Calculated properties

formula	symmetry	system	theory	remark	diffusion activation energy at constant vacancy concentration [eV]
titanium(III) nitride	Fm-3m	vacancy-assisted K migration, substitutional on the Ti site, paired with V_Ti	DFT (r2SCAN)	this method missed its lab check	3.57
vanadium(III) nitride	P-6m2	vacancy-assisted Sn migration, substitutional on the N site, paired with V_N	DFT (r2SCAN)	this method missed its lab check; a structure wasn't relaxed in its final electronic state; an upper bound	2.95